Simulation summary

Compound, System, Theory, Remark, Result
bare (0001) surface of α-Al2O3, "reaction AlCl3(NH3)2* + 3 H* (on O) → Al vacancy holding 3 H + AlCl3(NH3)2(g) at a top Al atom (originally bonded to 3 O), periodic surface cell, 1.37 nm² in area", RPBE//r2SCAN+rVV10, not checked against measurements; a state may be metastable, etch product desorption energy 1.72 eV
gas-phase dissociative ionization e⁻ + BH3(NMe3) → BH2(NMe3) + H⁺ + 2 e⁻, -, ωB97M-V//ωB97X-D3(BJ), not checked against measurements, thermochemical threshold at 0 K 17.84 eV